When the sublimation In2(C7H17N2O)2(Me)4(s) → In2(C7H17N2O)2(Me)4(g) (C7H17N2O has SMILES CN(C)CC([O-])CN(C)C) (molecular crystal, space group P-1, 1 formula unit per primitive cell, an ordered model of a disordered crystal) is calculated with rev-vdW-DF2 (remark: this method missed its lab check on differences between like compounds), the ZPE(gas) − ZPE(crystal) is -0.4 kJ/mol.

When solid Sn(C7H11N2)2 (C7H11N2 has SMILES CN(C)Cc1ccc[n-]1) (molecular crystal, sp. gr. P21/c, Z(primitive) = 4) is calculated with rev-vdW-DF2 (remark: this method missed its lab check on differences between like compounds), the ZPE(gas) − ZPE(crystal) is -2.5 kJ/mol.

We ran rev-vdW-DF2 on the sublimation In2(C5H9O2)2(C4H9)4(s) → In2(C5H9O2)2(C4H9)4(g) (C5H9O2 has SMILES [O-]CC1CCCO1, C4H9 has SMILES [CH2-]C(C)C) (molecular crystal, space group P-1, 1 formula unit per primitive cell, hypothetical packing copied from the Al analogue) (remark: this method missed its lab check on differences between like compounds) and found that its ZPE(gas) − ZPE(crystal) is -3.7 kJ/mol.

We ran rev-vdW-DF2 on the sublimation Ag2(thd)2(PEt3)2(s) → Ag2(thd)2(PEt3)2(g) (molecular crystal, sp. gr. P-1, Z(primitive) = 2) (remark: this method missed its lab check on differences between like compounds) and found that its ZPE(gas) − ZPE(crystal) is -1.7 kJ/mol.

We ran rev-vdW-DF2 on the sublimation In2(C8H18As)2(Et)4(s) → In2(C8H18As)2(Et)4(g) (C8H18As has SMILES CC(C)(C)[As-]C(C)(C)C) (molecular crystal, space group P2/c, 2 formula units per primitive cell) (remark: this method missed its lab check on differences between like compounds) and found that its ZPE(gas) − ZPE(crystal) is -3.2 kJ/mol.

When the sublimation 1/2 La2(OtBu)2(C5H5)4(s) → LaC14H19O(g) (molecular crystal, space group P21/c, Z = 2 in the primitive cell, hypothetical structure based on the Er analogue) is calculated with rev-vdW-DF2 (remark: this method missed its lab check on differences between like compounds), the ZPE(gas) − ZPE(crystal) is -5.3 kJ/mol.